{"formula": "monoclinic ordered In0.75Ga0.25As0.5Sb0.25P0.25", "sg": "C2", "xc": "GGA-PBEsol", "mixing energy relative to In3GaAs2Sb2 and In3GaAs2P2 in the Pmm2 structure [meV/atom]": 5.811}